DFT results

cubic InP (F-43m), -2.25% biaxial (110) strain at constant perpendicular cell length by PET-MAD-S 1.6 (machine-learned potential) → strain energy E_s 12.78 meV atom⁻¹, mean biaxial stress (tension positive) -3.730 GPa